Simulation summary

Task: estimate the MS0 result for the (100) face of ScZr₂Ni₂ (P4/mbm, tetragonal) (14.5 Å thick layer) (remark: doubtful: it includes the strain energy of another functional's geometry).
Answer: surface energy per unit area 1.7 J m-2

Q: What does HSE06 give for the (101) face of BaRh₂Ge₂ (I4/mmm, tetragonal) (11.8 Å thick layer) (remark: doubtful: it includes the strain energy of another functional's geometry)?
A: The surface energy per unit area is 1.3 J m-2.

Q: What does r2SCAN give for the (100) face of MgNi₂Si₂ (I4/mmm, tetragonal) (7.6 Å thick layer)?
A: The surface energy per unit area is 1.5 J m-2.

Task: estimate the HSE06 result for the (11-20) face of SrPtZn (P6₃/mmc, hexagonal) (8.7 Å thick layer) (remark: doubtful: it includes the strain energy of another functional's geometry).
Answer: surface energy per unit area 0.8 J m-2

Task: estimate the HSE06 result for the (001) face of MgScNi (Cmcm, orthorhombic) (3.8 Å thick layer) (remark: doubtful: it includes the strain energy of another functional's geometry).
Answer: surface energy per unit area 1.3 J m-2

Task: estimate the PET-OMat-S (machine-learned potential) result for the (110) face of Sc₅Co₂ (C2/c, monoclinic) (10.8 Å thick layer).
Answer: surface energy per unit area 1.2 J m-2

Q: What does optPBE-vdW give for the (010) face of LaPTe (Pnma, orthorhombic) (8.0 Å thick layer) (remark: doubtful: it includes the strain energy of another functional's geometry)?
A: The surface energy per unit area is 0.8 J m-2.

Q: What does PBEsol give for the (100) face of D023 MgAg₃ (4.1 Å thick layer)?
A: The surface energy per unit area is 1.1 J m-2.